Task: estimate the r2SCAN meta-GGA result for Hf4SnC2Te (P-6m2).
Answer: interband contribution to ε2 at 0.5 eV 30, interband contribution to ε2 at 0.75 eV 36, interband contribution to ε2 at 1 eV 33, interband contribution to ε2 at 1.25 eV 26, interband contribution to ε2 at 1.5 eV 19 and interband contribution to ε2 at 2 eV 12

Q: What does r2SCAN meta-GGA give for Pt₃Rh₂Mn (C2/c, monoclinic)?
A: The Mn spin moment magnitude (with SOC) is 3.98 μ_B.

Task: estimate the r2SCAN meta-GGA result for Cu₅Rh (C2/m, monoclinic).
Answer: perceptual lightness L* 84, CIE 1976 a* coordinate 1, b* value 3 and C* value in CIELAB color space 3

Task: estimate the r2SCAN meta-GGA result for CaV3Sb4 (Fmmm).
Answer: V 3d orbital occupancy per atom 4.0, EF-referenced center of mass of the occupied V 3d partial DOS -1.74 eV, Sb 5s orbital occupancy per atom 1.7, EF-referenced center of mass of the occupied Sb 5s partial DOS -9.79 eV, Sb 5p orbital occupancy per atom 3.7 and EF-referenced center of mass of the occupied Sb 5p partial DOS -3.31 eV